Simulation summary

Sn5Si7 (space group Cm) by PET-MAD-S 1.6 (machine-learned potential) -> θD from the mean sound velocity 323.2 K
Ta2NbN3 (space group Imm2, No. 44), uniaxial strain ∥ [001]: +2.4% by DFT (PBEsol) -> maximum distance from Nb to its first-shell neighbors 2.260 Å, mean strain normal to the load axis -0.485 %